Au2Rh6Hf [Immm]
functional: PET-MAD-S 1.6 (machine-learned potential)
bulk modulus: 205 GPa

GaPd3AuNi [P-6m2]
functional: PBEsol+SOC
density of states within about 0.2 eV of the Fermi level: 0.613 states/eV per atom

Li2CsI3 [P-4m2]
functional: SevenNet-0 (machine-learned potential)
volume: 39.3 Å³/atom

NiInLi2F8 [Cmmm], pressure: 9 GPa
functional: PBEsol
largest spin moment on one atom: 0.785 μB

PtSnNbS6 [R3]
functional: rVV10
energy of formation: -0.63 eV/atom

SiGe7 [P-4m2], pressure: 1.5 GPa
functional: HSE06
calculated band gap: 0.83 eV

Pt2S2SeTe [P1], Cm-type order, 54% pairs of dissimilar atoms
functional: rev-vdW-DF2
lattice constant a: 3.765 Å
lattice constant b: 6.295 Å
lattice constant c: 6.217 Å
density: 8.960 g/cm³
mean distance to the nearest neighbour: 2.482 Å

Cd8SeTe7 [Fmm2]
functional: HSE06
calculated smallest direct gap: 1.465 eV

Ag8Nb [I4/mmm]
functional: SevenNet-0 (machine-learned potential)
elastic constant C44: 25.53 GPa
Poisson's ratio (Hill average): 0.407
longitudinal speed of sound in a polycrystal: 3.529 km/s
transverse speed of sound in a polycrystal: 1.398 km/s
elastic Debye temperature: 180.3 K

Pb4Ge3Sn [Amm2], at 1 GPa
functional: PBEsol
calculated band gap: 0.00 eV

Al4InP2As3 [I-4m2]
functional: LDA
lowest optical phonon at the zone centre (negative if imaginary): 54.43 cm⁻¹

molybdenum diselenide [P-6m2]
functional: DD-RSH-CAM
onset of strong absorption (10 per μm): 2.130 eV
reflectance at 589 nm: 38.73 %
refractive index at 589 nm: 4.253
extinction coefficient at 589 nm: 0.414
refractive index at 193 nm: 1.831
extinction coefficient at 193 nm: 2.426
observed: MoSe2 (2H, P63/mmc): refractive index = 4.83 (at 750 nm, Kramers-Kronig reflectivity)

GeI3 [R-3]
functional: rev-vdW-DF2
hole mass (harmonic mean over directions): 1.166 m_e

SnTa2S2Se4 [P3m1]
functional: HSE06+D3(BJ)
remark: doubtful: it includes the strain energy of another functional's geometry
energy of formation: -0.67 eV/atom

TlAgNa2F6 [R3]
functional: GLLB-SC
calculated band gap: 3.85 eV

TiSSe [I212121]
functional: r²SCAN
calculated smallest direct gap: 1.652 eV

Zn6IrCdBa [P3m1]
functional: r²SCAN
bulk modulus: 64 GPa

Bi6O8S [R-3], pressure: 2.5 GPa
functional: HSE06
calculated band gap: 2.67 eV

magnesium chloride, 2D form, +1% equibiaxial in-plane strain
functional: HSE06
remark: without LO-TO splitting
top optical phonon: 389 cm-1

SnGe2SiO8 [Cmmm], +0.8% uniaxial strain along [010]
functional: r²SCAN
mean electron mass: 0.28 m_e

NiPt2Zr3Ge3 [P3m1]
functional: PBEsol
remark: without LO-TO splitting
top optical phonon: 263 cm-1

InNiPtMg [F-43m]
functional: HSE06
calculated band gap: 0.00 eV

Y2LaO4 [Cmcm]
functional: SevenNet-0 (machine-learned potential)
shear modulus (Hill average): 36.08 GPa
Young's modulus (Hill average): 98.02 GPa
Poisson's ratio (Hill average): 0.358
longitudinal speed of sound in a polycrystal: 5.244 km/s
transverse speed of sound in a polycrystal: 2.463 km/s
elastic Debye temperature: 333.3 K

Co3Ga2Zn2 [R-3m]
functional: SOGGA
remark: doubtful: the average over energy may be far from the value at the Fermi level itself, and can even change the other way
density of states within about 0.2 eV of the Fermi level: 0.809 states/eV per atom